{"compound": "IrMg2Ca", "space_group": "Cmcm", "method": "MACE-MPA-0 (machine-learned potential)", "shear modulus (Hill average) [GPa]": 30.39, "Young's modulus (Hill average) [GPa]": 75.88, "Poisson's ratio (Hill average)": 0.249, "longitudinal speed of sound in a polycrystal [km/s]": 4.186, "transverse speed of sound in a polycrystal [km/s]": 2.421, "elastic Debye temperature [K]": 283.4}
{"compound": "CdPb3SeTe3(0 1 0) surface", "space_group": "Amm2", "system": "d_slab = 22.0 Å", "method": "r²SCAN", "ionization energy [eV]": 4.7}
{"compound": "Zr3InC", "space_group": "C2/m", "system": "(100) surface, 9.7 Å film", "method": "DFT-LDA", "surface energy [J/m2]": 1.9}
{"compound": "Rh2RuZr3(10-10) surface", "space_group": "P-3m1", "system": "d_slab = 11.9 Å", "method": "GGA-PBEsol", "density of states within about 0.2 eV of the Fermi level [states/eV per atom]": 0.821}
{"compound": "Ru2YBP", "space_group": "Cmcm", "method": "PET-OMAD-S (machine-learned potential)", "shear modulus (Hill average) [GPa]": 67.86, "Young's modulus (Hill average) [GPa]": 181.8, "highest zone-centre vibration of the computed cell [cm⁻¹]": 835.6, "Poisson's ratio (Hill average)": 0.340, "longitudinal speed of sound in a polycrystal [km/s]": 6.082, "transverse speed of sound in a polycrystal [km/s]": 2.996}
{"compound": "Cu3Ti2Si", "space_group": "P63/mmc", "method": "PBEsol+DMFT", "largest lasting moment of a d shell in the paramagnet [μB]": 0.578, "largest instantaneous moment of a d shell [μB]": 1.724, "mass enhancement of the quasiparticles": 1.446}
{"compound": "Sn2Ni4Ca(1 0 1) surface", "space_group": "I4/mcm", "system": "d_slab = 13.6 Å", "method": "r2SCAN+rVV10+SOC", "remark": "doubtful: it includes the strain energy of another functional's geometry", "surface energy [J/m2]": 1.6}
{"compound": "NbTa3Se3S3", "space_group": "Pm", "method": "WC", "density of states within about 0.4 eV of the Fermi level [states/eV per atom]": 0.434}
{"compound": "InGa3Al2P6", "space_group": "Pmm2", "method": "GGA-PBEsol", "shear modulus (Hill average) [GPa]": 45.98, "Young's modulus (Hill average) [GPa]": 116.2, "Poisson's ratio (Hill average)": 0.264, "Vickers hardness (empirical estimate) [GPa]": 6.942}
{"compound": "Rh4TiLa2Si3", "space_group": "C222", "system": "As-on-Si substitution (4-fold site), 1 in every 9 substituted", "method": "SOGGA", "remark": "doubtful: it includes the strain energy of another functional's geometry", "substitution energy [eV]": 0.0}
{"compound": "CoNiCu3Al5", "space_group": "P4mm", "system": "(110) surface, 6.2 Å film", "method": "r2SCAN+rVV10", "work function [eV]": 4.8}
{"compound": "Zr5Te4", "space_group": "I4/m", "method": "HSE03", "density of states within about 0.4 eV of the Fermi level [states/eV per atom]": 0.563}